Simulation summary

At the DFT (r2SCAN) level, Sc2SbSe (R-3m) shows a heat of formation of -1.46 eV per atom.
At the SevenNet-0 (machine-learned potential) level, TiRhCoZn (F-43m) shows a heat of formation of -0.55 eV per atom.
At the TPSS level, K8NaLi3As4 (Imm2) (remark: doubtful: it includes the strain energy of another functional's geometry) shows a heat of formation of -0.43 eV per atom.
According to optPBE-vdW, Mn2Co4AlGe (manganese cobalt aluminum germanide) (R-3m) has a heat of formation of -0.30 eV per atom.
According to DFT (r2SCAN), Li2SnSTe2 (P3m1) has a heat of formation of -0.64 eV per atom.
At the hybrid DFT (HSE06) level, intermetallic La2Rh3Ag (R-3m) shows a heat of formation of -0.62 eV per atom.
According to DFT (LDA), YAuO2 (yttrium gold oxide) (P6_3/mmc) has a heat of formation of -2.52 eV per atom.
At the rVV10 level, C10H4P2S2 (P21/c) shows a heat of formation of 0.23 eV per atom.
At the optB88-vdW level, ZrSi (zirconium silicide) (Cmmm) shows a heat of formation of -0.51 eV per atom. When ZrSi (B27 orthorhombic, Pnma) is measured, the formation enthalpy is -35 kcal/mol, or -0.759 eV/atom.
At the DFT (PBEsol) level, AuSi4As2 (C2/m) shows a heat of formation of 0.10 eV per atom.
According to rMS-RPBEl, intermetallic YPd2Zn (P6_3/mmc) has a heat of formation of -0.80 eV per atom.
According to DFT (r2SCAN), Fe9Al3O2 (P-3m1) (remark: doubtful: it includes the strain energy of another functional's geometry) has a heat of formation of -0.21 eV per atom.
According to TM, intermetallic Ru2PtNiAl4 (P4mm) has a heat of formation of -0.75 eV per atom.
According to PET-OMAD-S (machine-learned potential), CsKNaYCl6 (F-43m) has a heat of formation of -2.15 eV per atom.
At the DFT (LDA) level, Co3Pt2Si5 (cobalt platinum silicide) (P4/mmm) (remark: doubtful: it includes the strain energy of another functional's geometry) shows a heat of formation of -0.41 eV per atom.
At the hybrid DFT (HSE06) level, Nb3AlN2 (P63/mmc) shows a heat of formation of -0.85 eV per atom.
According to DFT (LDA), C6H12Bi2O8 (P-1) (remark: doubtful: it includes the strain energy of another functional's geometry) has a heat of formation of -0.67 eV per atom.
At the WC level, intermetallic Mg3Y3PtCu2 (P-62m) (remark: doubtful: it includes the strain energy of another functional's geometry) shows a heat of formation of -0.43 eV per atom.
According to DFT (r2SCAN), ordered Sr0.5Ca0.5F2 (Cmcm) has a heat of formation of -4.08 eV per atom.
According to vdW-DF2, ZrMo3Se2Te6 (P3m1) has a heat of formation of -0.37 eV per atom.
At the MS-B86bl level, Mg2Pd5P2 (magnesium palladium phosphide) (P4/mmm) shows a heat of formation of -0.69 eV per atom.
According to PET-OMat-S (machine-learned potential), USbTe (I4/mmm) has a heat of formation of -0.52 eV per atom.
At the optB88-vdW level, NbSi (niobium silicide) (Amm2) (remark: doubtful: it includes the strain energy of another functional's geometry) shows a heat of formation of -0.23 eV per atom.
According to PET-MAD-S 1.6 (machine-learned potential), Pb2SnS2Te (I4/mmm) has a heat of formation of -0.52 eV per atom.
At the rVV10 level, C16H22S8 (P-1) shows a heat of formation of -0.07 eV per atom.
At the DFT (PBEsol) level, MgZr3C (magnesium zirconium carbide) (Pm-3m) shows a heat of formation of -0.38 eV per atom.
At the RPA@r2SCAN level, Ga2PN (Amm2) shows a heat of formation of -0.01 eV per atom.
According to vdW-DF3-opt1, intermetallic Zr2Au4Zn3 (C2/m) (remark: doubtful: it includes the strain energy of another functional's geometry) has a heat of formation of -0.40 eV per atom.
At the mBEEF level, In4SeS2 (R-3m) (remark: doubtful: it includes the strain energy of another functional's geometry) shows a heat of formation of -0.35 eV per atom.
At the MACE-MPA-0 (machine-learned potential) level, ZnSiPAs (Cc) shows a heat of formation of -0.27 eV per atom.
According to DFT (r2SCAN), intermetallic Sc5In3 (C2/m) (remark: doubtful: it includes the strain energy of another functional's geometry) has a heat of formation of -0.47 eV per atom.
At the DFT (LDA) level, Co2PtPdNi4 (Pmm2) (remark: doubtful: it includes the strain energy of another functional's geometry) shows a heat of formation of 0.06 eV per atom.